1. Ir(111), with a quarter layer of O in fcc hollows (2×2), surface O atom (bonded to Ir, and to Ta of the adsorbate; 0.7 Å above the adsorbate-free surface's top heavy atom) beside intact adsorbed TaCl5, coverage 0.98 per nm²: r2SCAN+rVV10 (remark: at best metastable, as a reacted form is lower; a bond of the surface opens) bond length O-Ir 1.97 Å, bond length O-Ta (to the adsorbate) 1.82 Å